Simulation summary

Crystal & Theory & Remark & Thermochemical reaction threshold ΔE(0 K) [eV] \\
\hline
gas-phase dissociative ionization e⁻ + SiCl2(OMe2) → SiCl(OMe2)⁺ + Cl + 2 e⁻ & B2GP-PLYP-D3(BJ)//ωB97X-D3(BJ) & not checked against measurements & 10.17 \\
Cl⁻ formation from gaseous AlCl2(NiPr2) by electron-induced ion-pair dissociation, leaving AlCl(NiPr2)⁺ & PBE0-D3(BJ)//ωB97X-D3(BJ) & not checked against measurements & 7.67 \\